{"compound": "HfF₄(100)", "system": "reaction Hf* + 4 F* + HI(g) → Hf vacancy + HfF3I(g) + HF(g) at a top Hf atom (originally bonded to 6 F), 1.52 nm² cell", "method": "RPBE//r2SCAN+rVV10", "remark": "r2SCAN+rVV10 missed its lab check on which materials etch", "overall reaction energy per atom removed [eV]": 1.15}
{"compound": "Ru(0001) (clean surface)", "system": "reaction Hf(MeCp)2Me(OMe) → Hf(MeCp)2(OMe)* + Me* (Hf(MeCp)2Me(OMe) = methoxo(methyl)bis(methylcyclopentadienyl)hafnium) at a full inhibitor layer of acetylacetone (enol) (bound by Hacac → C5H7O2* + ½ H2; 2.5 per nm²), 1.57 nm² cell", "method": "rev-vdW-DF2//r2SCAN+rVV10", "remark": "not checked against measurements", "ΔE_rxn (separated reactants → adsorbed products) [eV]": -0.40}
{"compound": "C₂H₂ adsorbed on the bare (110) facet of W", "system": "coverage 0.88 per nm², intact", "method": "vdW-DF2", "remark": "the same calculation in r2SCAN+rVV10 missed its lab check", "Ead (negative values indicate attraction to the surface) [eV]": -3.25}
{"compound": "isolated neutral Rb–Nb atom pair", "system": "lowest electronic state found", "method": "scalar-relativistic r2SCAN", "highest occupied orbital eigenvalue εH at 2.2 Å [eV]": -2.49, "highest occupied orbital eigenvalue εH at 2.4 Å [eV]": -2.57, "highest occupied orbital eigenvalue εH at 2.6 Å [eV]": -2.44, "highest occupied orbital eigenvalue εH at 2.8 Å [eV]": -2.21}
{"compound": "a free-standing (110) film of 5 cation layers cut from polar orthorhombic (Pca21) Hf0.5Zr0.5O2", "system": "polar axis c, Hf and Zr in alternate planes, bare", "method": "r2SCAN+rVV10", "remark": "this method missed its lab check", "cation interlayer relaxation Δd_1,2 vs. bulk (counted from the higher-E_vac surface) [%]": -8.1, "cation interlayer relaxation Δd_2,3 vs. bulk (counted from the higher-E_vac surface) [%]": 0.8, "cation interlayer relaxation Δd_3,4 vs. bulk (counted from the higher-E_vac surface) [%]": 5.9, "cation interlayer relaxation Δd_4,5 vs. bulk (counted from the higher-E_vac surface) [%]": -16.1}
{"compound": "substitutional Cl on the S site of freestanding single-layer Janus MoSSe (2H phase)", "method": "dielectric-dependent range-separated hybrid r2SCAN", "favoured charge state q for EF in the middle of the gap [e]": 1, "q_max (stable charge states) [e]": 1, "lowest stable charge state [e]": -1}
{"compound": "the gas-phase dissociation PH(NMe2)⁺ → PH + NMe2⁺", "method": "ωB97M-V//ωB97X-D3(BJ)", "remark": "not checked against measurements; a ground state's spin is unsure; the ion is taken intact, though it has a lower isomer", "E_diss at 0 K [eV]": 5.18}
{"compound": "ferroelectric Pca2_1 Hf₀.₅Zr₀.₅O₂(001) film sandwiched between Mo(110) electrodes under short-circuit conditions", "system": "8 cation planes thick, ordered alloy, bcc Mo strained to fit the film, abrupt single-domain model, polarization counted from cubic fluorite, with 1/2 N added for each outermost cation at its top interface, at the bottom electrode", "method": "LDA on r2SCAN+rVV10 geometries", "remark": "the same calculation in r2SCAN+rVV10 missed its lab check; includes any change in the interface's bonding", "n-type SBH difference between polarization states (away from minus toward the electrode) [eV]": 0.13}
{"compound": "4H-SiC", "space_group": "#186", "system": "Cr(C), on the 2a site with 4 Si neighbours at a mean 1.89 Å", "method": "r2SCAN with HSE06 band edges", "remark": "less sure for a partly filled d or f shell; a charge may not be stable; an unsure finite-size correction; the host's gap may be too narrow; this method missed its lab check", "triple donor level (+2/+3) above Ev [eV]": 0.28, "triple donor level (+2/+3) below Ec [eV]": 2.86}
{"compound": "aqueous [Pt(C2O4)(H2O)2]", "system": "square planar, singlet, ligand bound by 2 carboxyl O; ligand, in any protonation state: oxalate", "method": "ωB97M-V/SMD//B3LYP-D4 with no outer waters", "IAO-derived charge on the platinum atom [e]": 0.92, "intrinsic atomic orbital charge on the oxalate ligand [e]": -1.35, "average IAO charge per water ligand [e]": 0.22, "IAO partial charge of the most positively charged hydrogen atom [e]": 0.453}
{"compound": "adatom-bearing Cu(111)", "system": "added Cu atom (originally bonded to 3 Cu) carrying 2 Cl and 1 PMe3, 1.37 nm² cell", "method": "r2SCAN+rVV10", "remark": "a ligand lies nearer to the terrace than to the adatom; a state may be metastable", "q_Bader(Cu) [e]": 0.33, "total Bader charge of the ligands [e]": -0.91, "displacement of the Cu atom away from the surface [Å]": 0.11, "d_min(Cu–surface) [Å]": 2.43, "number of remaining Cu–surface bonds": 3}
{"compound": "tetragonal (P42/nmc) HfO2 with La on 12.5% of the cation sites and compensating vacancies on 3.12% of the O sites, with the dopants clustered on neighbouring sites", "system": "stress-free, Hf28La4O62 cell", "method": "DFT (LDA)", "remark": "the same calculation in r2SCAN+rVV10 missed its lab check; the tetragonal cell is distorted, and is tetragonal only on average", "one third of the trace of the static dielectric tensor at fixed strain": 27.4, "smallest principal value of εr^S (static)": 22.7, "intermediate principal static κ at fixed strain": 26.1, "highest principal component of the static clamped-strain permittivity": 33.4}
{"compound": "interstitial H near the Si(001)/Si₄O₅N₂ interface", "system": "0.5 Å into the amorphous Si4O5N2 from interface 1, bonded to 1 Si at charge +1, bonded to 1 Si at charge -1", "method": "DFT-HSE06", "remark": "one site in one model; shallow levels aren't counted; includes a wider rearrangement of the stack", "energetically favored charge state with EF at the VBM of silicon [e]": 1, "defect charge state with the Fermi level at the Si conduction band edge [e]": -1}
{"compound": "Ir_Cu defect 1.0 Å beneath the Al-terminated (001) surface of θ-CuAl₂", "method": "r2SCAN+rVV10 on rescaled rev-vdW-DF2 geometries", "remark": "the same calculation in rev-vdW-DF2 missed its lab check on pure metals", "ΔE_sub (Ir from Ir(s), Cu to Cu(s)) [eV]": -2.06, "segregation energy relative to the equivalent site 3.5 Å below the surface (negative if this site is favored) [eV]": -0.24}
{"compound": "gas-phase reaction MoHCl4 → MoCl3 + HCl", "method": "transition-state theory on ωB97M(2)//PBE0-D3(BJ)", "remark": "not checked against measurements; the products need a change of spin", "log10 of the HPL rate constant k∞ in s⁻¹ at 200 °C": 2.9, "log10 of the HPL rate constant k∞ in s⁻¹ at 300 °C": 4.9, "log10 of the HPL rate constant k∞ in s⁻¹ at 400 °C": 6.3}
{"compound": "tetragonal NbAs", "space_group": "#109", "system": "freestanding 1.77 nm (001) film, 12 atomic layers, unlike faces with the top one Nb-terminated, 300 K, current along the less conductive in-plane <100> axis", "method": "PBEsol on rescaled r2SCAN geometries", "remark": "not checked against measurements", "ballistic conductance per unit width [G₀/nm]": 7.44, "ballistic Landauer conductance per cross-sectional area G/A [×10¹⁵ S/m²]": 0.329, "ballistic conductance per area normalized to the bulk value": 6.05, "σ/σ_bulk (same constant τ)": 4.19, "G↑/(G↑ + G↓) in the ballistic limit (↑ = majority spin) [%]": 50}
{"compound": "amorphous In-Ga-Zn oxide (In:Ga:Zn = 1:1:4)", "system": "Zn atom (bonded to 4 O at 1.95 to 2.09 Å), defect-free, quenched sample 4", "method": "LAK on r2SCAN geometries", "remark": "such values missed their lab check; a learned potential made the glass", "C_Q(⁶⁷Zn) [MHz]": -18.4}
{"compound": "diamond cubic Si", "space_group": "Fd-3m", "system": "Al on Si's site, charge -1, no free-carrier scattering, 1e20 defects/cm³", "method": "r2SCAN + T-matrix and Boltzmann transport", "remark": "this method missed its lab check on dopants that give free carriers", "⟨τph-def⁻¹⟩ at 1 THz [ns⁻¹]": 0.018, "⟨τph-def⁻¹⟩ at 1.5 THz [ns⁻¹]": 0.094, "⟨τph-def⁻¹⟩ at 2 THz [ns⁻¹]": 0.33, "⟨τph-def⁻¹⟩ at 3 THz [ns⁻¹]": 3.3, "⟨τph-def⁻¹⟩ at 4 THz [ns⁻¹]": 40, "⟨τph-def⁻¹⟩ at 6 THz [ns⁻¹]": 34}
{"compound": "polar orthorhombic (Pca21) Hf₀.₇₅Zr₀.₂₅O₂ with Sr on 3.12% of the cation sites and compensating vacancies on 1.56% of the O sites", "system": "stress-free, one quasi-random Hf23Zr8SrO63 cell", "method": "r2SCAN+rVV10", "one third of the trace of the static dielectric tensor at fixed strain": 22.0, "εaa(0) at fixed strain, a being the long axis": 19.6, "b-axis static k value at fixed strain": 23.1, "low-frequency dielectric constant along [001], the polar axis, at constant strain": 23.3}
{"compound": "clean Si(001)-2×1 with a single Sn atom at the nearest non-bonded equivalent surface site", "system": "reaction PH3(g) → PH2* + H* (dissociative adsorption) at the two atoms of one dimer (bare Si and bare Si), 2.36 nm² cell", "method": "HSE06-D3(BJ)//r2SCAN+rVV10", "remark": "r2SCAN+rVV10 missed its lab check on barriers", "TS energy vs. separated reactants [eV]": -0.59, "reverse activation energy [eV]": 1.79}
{"compound": "vapor-phase oxidative addition (OA) step Co(CH₂CHCH₂)(CO)₂ + HCl → CoH(CH₂CHCH₂)Cl(CO)₂", "method": "transition-state theory with Eckart tunneling on CCSD(T)//ωB97X-D3(BJ)", "remark": "the same calculation in ωB97M-V missed its lab check on rates; a large T1 diagnostic; may be far slower at low pressure; its basis overbinds saddles with such heavy atoms, so the barrier is probably too low", "log10 rate constant (cm3 molecule-1 s-1, 100 °C, high-P limit)": -16.4, "log10 rate constant (cm3 molecule-1 s-1, 200 °C, high-P limit)": -15.7, "log10 rate constant (cm3 molecule-1 s-1, 300 °C, high-P limit)": -15.2, "log10 rate constant (cm3 molecule-1 s-1, 400 °C, high-P limit)": -14.9}
{"compound": "monoclinic HfO2", "space_group": "P21/c", "system": "interstitial H next to interstitial O, charge -1, C1 symmetry", "method": "DFT-r2SCAN", "H–O bond length at the defect [Å]": 0.964, "H···O distance from the defect H atom to the nearest acceptor it points toward [Å]": 1.945, "net μ_spin [μ_B]": 0}
{"compound": "antiparallel bilayer SnS₂ with AbC AcB stacking", "system": "sites lettered from the bottom, anions in capitals, doped by two symmetric gates, carriers at 300 K, atoms held fixed", "method": "r2SCAN+rVV10", "remark": "not checked against measurements", "carrier fraction in layer 1 (counted from the bottom) at 0.3×10¹³ cm⁻² electron doping": 0.41, "carrier fraction in layer 2 (counted from the bottom) at 0.3×10¹³ cm⁻² electron doping": 0.59, "carrier fraction in layer 1 (counted from the bottom) at 1×10¹³ cm⁻² electron doping": 0.43, "carrier fraction in layer 2 (counted from the bottom) at 1×10¹³ cm⁻² electron doping": 0.57, "carrier fraction in layer 1 (counted from the bottom) at 3×10¹³ cm⁻² electron doping": 0.46, "carrier fraction in layer 2 (counted from the bottom) at 3×10¹³ cm⁻² electron doping": 0.54}
{"compound": "single Mo atom adsorbed on Nb(100)", "method": "transition-state theory on r2SCAN+rVV10", "remark": "this method missed its lab check on barriers", "rate constant k_hop(25 °C) per path, easiest direction [s⁻¹]": 1.3e-08, "rate constant k_hop(100 °C) per path, easiest direction [s⁻¹]": 0.00017, "rate constant k_hop(250 °C) per path, easiest direction [s⁻¹]": 8.9, "rate constant k_hop(400 °C) per path, easiest direction [s⁻¹]": 3700}